1. Cs2WO2S2 [C2/c]: SevenNet-l3i5 (machine-learned potential) volume 33.5 A^3/atom